We ran r²SCAN on Hf2TiSiGe in Pmc21 and found that its transverse acoustic velocity vT in polycrystalline form is 3.284 km/s and its θD^el is 416.7 K.

We ran PET-OMat-S (machine-learned potential) on Al3CuNiPdZr2Hf in Pm and found that its transverse acoustic velocity vT in polycrystalline form is 2.683 km/s and its θD^el is 349.1 K.